We ran rev-vdW-DF2 on an ordered monolayer of the carboxylic acid C3H6O2 (R-COOH → RCOO* + H*, R = ethyl, H* on a surface anion) on pristine GaN(10-10) (packing density 2.43 molecules/nm², 2 per supercell) (remark: not checked against measurements) and found that its per-molecule reaction energy ΔE_r (from the uncoated surface and gaseous reactant, ΔE_r < 0 favorable) is -3.52 eV and its monolayer formation energy per unit area from the uncoated surface and the gas (negative if favourable) is -8.6 eV/nm².